First-principles data

| formula | case | theory | remark | result |
|---|---|---|---|---|
| monoclinic ZrO₂(1̄11), hydroxylated (4.5 bridging OH per nm²) | tetrakis(dimethylamido)hafnium adsorbed on a full inhibitor layer of ethanol (bound by EtOH + OH* → C2H5O* + H2O; 4.5 per nm²), less one molecule per cell,, supercell area of 1.33 nm² | ωB97M-V//r²SCAN+rVV10 | not checked against measurements; includes a rearrangement of the surface | molecular E_ads, negative for exothermic adsorption -1.29 eV |
| Cu4/Pt(111) | lowest-energy geometry found, no chemical reaction with the support | r²SCAN+rVV10 | this method missed its lab check; the program warned about an electronic state | cluster binding energy per atom vs. separated adatoms on the surface (positive = bound) 0.19 eV; E_(N−1) + E_1 − E_N (adsorbed clusters and isolated adatom) 0.30 eV; energy per atom relative to the bulk metal 0.22 eV; binding energy per atom relative to free atoms (positive = bound) 3.92 eV; fragmentation energy into adsorbed clusters of 2 and 2 atoms 0.59 eV |